DFT results

When UIr2Be2 [I4/mmm, no. 139] is calculated with r²SCAN, the magnetization M is 0.00 μ_B/atom.

When SrV2P2 [I4/mmm] is calculated with GGA-PBE, the magnetization M is 0.00 μ_B/atom.